We ran DFT-LDA on a two-dimensional PbTe monolayer with the SnS-type lattice (zero-polarization structure, full cell relaxation) (remark: not checked against measurements; it has no polar well) and found that its total energy minus that of the polar form is 0.00 meV per 4-atom cell.

We ran r2SCAN meta-GGA on Pd at the (11-21)[1-100] symmetric tilt grain boundary in hcp Ru (most stable site, one solute atom per 0.84 nm²) and found that its r_min(Pd–Ru) measured from the solute is 2.57 Å, its net atomic charge of the Pd solute (Bader) is -0.29 e and its atomic volume of the Pd solute (Voronoi) is 14.2 Å³.

When a pair made of a substitutional carbon impurity at the aluminum site and a substitutional lanthanum impurity at the aluminum site in α-Al2O3 (charge +2, spin 1/2, about C1 symmetry, nucleus: Al with 5 O at 1.79 to 1.97 Å, 2.69 Å from the atom with the most spin) is calculated with r²SCAN on HSE06 geometries (remark: the isotropic part lacks core polarization), the a_iso(²⁷Al) is -11.2 MHz and the axial part b of the aluminum-27 hyperfine interaction (A∥ = A_iso + 2b) is 0.63 MHz.

We ran LAK on r²SCAN geometries on a Zn atom (bonded to 4 O at 1.94 to 2.11 Å) in amorphous In-Ga-Zn oxide (In:Ga:Zn = 4:1:1) (defect-free, quenched sample 6) (remark: such values missed their lab check; a learned potential made the glass; the sign means little, as η is near 1) and found that its ⁶⁷Zn NQCC (C_Q) is -18.1 MHz.